Task: estimate the PBEsol result for HfTi3Cr2Si4 (space group Amm2).
Answer: near-Fermi-level density of states (DOS, window half-width ≈ 0.4 eV) 0.597 states/eV per atom and highest Γ-point phonon frequency of the simulation cell 500.6 cm^-1

Q: What does PBEsol give for ZnCP2 (space group I-42d, tetragonal)?
A: The average volume per atom is 24 Å³ per atom.

Q: What does rMS-RPBEl give for V(Hg)^× in CdHgZn2Se4 (space group P1, triclinic) (32-atom cell, from the pure elements) (remark: doubtful: it includes the strain energy of another functional's geometry)?
A: The energy of formation is 1.8 eV.

Task: estimate the r2SCAN+SOC result for HfZrCN (space group I-4m2, tetragonal) (remark: doubtful: it includes the strain energy of another functional's geometry).
Answer: formation energy from the elements -1.6 eV per atom

Q: What does PBEsol give for NaLiO2(11-20) (space group P6_3/mmc, hexagonal) (8.2 Å film)?
A: The calculated E_g is 1.6 eV.

Task: estimate the GAM result for the (001) surface of MnPd10 (space group C2/m) (11.8 Å film) (remark: doubtful: it includes the strain energy of another functional's geometry).
Answer: surface energy γ 1.4 J/m2

Q: What does HSE06 give for Cu2InAlTe4(100) (space group I-42m, tetragonal) (15.2 Å film)?
A: The calculated lowest direct band-gap energy E_dir is 1.400 eV.

Q: What does MS-PBEl give for a neutral N-on-C antisite in Nb4MoCN4 (space group P3m1) (40-atom cell)?
A: The near-Fermi-level density of states (DOS, window half-width ≈ 0.4 eV) is 0.148 states/eV per atom.

Task: estimate the HSE06 result for the (100) surface of PbSnSe2 (space group Cmmm) (10.6 Å film) (remark: doubtful: it includes the strain energy of another functional's geometry).
Answer: surface energy γ 0.4 J/m2

Task: estimate the PBEsol result for BaLiCdGa2 (space group C2, monoclinic).
Answer: near-Fermi-level density of states (DOS, window half-width ≈ 0.4 eV) 0.595 states/eV per atom

Task: estimate the HSE06 result for MgInSnBi (space group P4mm, tetragonal) (remark: doubtful: it includes the strain energy of another functional's geometry).
Answer: formation energy from the elements 0.0 eV per atom

Task: estimate the r2SCAN result for Cs4Mg2Cd2SbAs3 (space group Fmm2, orthorhombic).
Answer: formation energy from the elements -0.7 eV per atom

Q: What does r2SCAN give for Sc6Ru5Co (space group Immm, orthorhombic)?
A: The near-Fermi-level density of states (DOS, window half-width ≈ 0.4 eV) is 0.800 states/eV per atom.

Task: estimate the HSE06 result for Sn substituting for P in In3Al3PAs5 (space group P1) (1 in 4).
Answer: calculated widest gap in the density of states around E_F 1.256 eV and calculated electronic gap between occupied and empty levels 0.000 eV

Task: estimate the r2SCAN result for Fe substituting for Ru in Ti6RuCo3Cu2 (space group P4mm) (1 in 4) (remark: doubtful).
Answer: energy of substitution 1.2 eV

Task: estimate the PET-OMat-S+D3(BJ) (machine-learned potential) result for V(Se)^× in TiSn3S6Se2 (space group P-3m1, trigonal) (36-atom cell, from the pure elements) (remark: doubtful).
Answer: energy of formation 1.2 eV

Q: What does HSE06 give for TlHfS2F(010) (space group P2_1/m, monoclinic) (7.3 Å film)?
A: The calculated E_g is 3.2 eV.

Q: What does r2SCAN give for the (110) surface of Ti2Nb3N5 (space group I4/mmm) (4.3 Å film)?
A: The electron work function is 2.7 eV.

Q: What does r2SCAN give for FeBi2(101) (space group I4/mcm, tetragonal) (8.7 Å film)?
A: The near-Fermi-level density of states (DOS, window half-width ≈ 0.2 eV) is 0.720 states/eV per atom, the spin polarization around the Fermi energy is -40.19 % and the largest local spin magnetic moment μ_spin is 2.882 μ_B.

Task: estimate the PBEsol result for V(Te)^× (6-fold site) in a sheet of Te2Se (48-atom cell) (remark: doubtful).
Answer: VBM depth below vacuum 5.5 eV

Q: What does MACE-MPA-0 (machine-learned potential) give for Ba4Y4Sb3As (space group Amm2, orthorhombic)?
A: The highest Γ-point phonon frequency of the simulation cell is 136.3 cm^-1 and the ΔH_mix relative to BaYAs (I4/mmm) and BaYSb (I4/mmm) is 3.418 meV/atom.

Q: What does HSE06 give for Al(i)^× in Al6PAs5 (space group P-4m2, tetragonal) (48-atom cell, from the pure elements) (remark: doubtful: it includes the strain energy of another functional's geometry)?
A: The energy of formation is 4.3 eV.

Task: estimate the HSE06 result for Sn(Sb) in BaSrAg2Sb2 (space group P-3m1, trigonal) (1 in 8).
Answer: calculated widest gap in the density of states around E_F 0.262 eV and calculated electronic gap between occupied and empty levels 0.000 eV

Task: estimate the PBEsol result for ZnCdHg2S3Se (space group Pm, monoclinic).
Answer: average distance d_avg from Cd to the 4 nearest atoms 2.527 Å and average distance d_avg from Zn to the 4 nearest atoms 2.378 Å